Computed values

Within r2SCAN+rVV10, the band of the rock of NH2 bonded to Si (the higher in wavenumber of 2 such; 2 modes per cell) at the reacting site after the step N-H* + HfCl4 → N-HfCl3* + HCl on β-phase Si$_{3}$N$_{4}$ (10$\bar{1}$0) surface with areal densities of 4.5 NH$_{2}$/nm² and 4.5 NH/nm² (1.3 nm² cell) (remark: such values missed their lab check in r2SCAN+rVV10; the product may have lower forms) is found to have an intensity-weighted centroid of the harmonic frequencies of 929 1/cm and a harmonic vibrational frequency upon H-to-D isotopic substitution of 733 1/cm.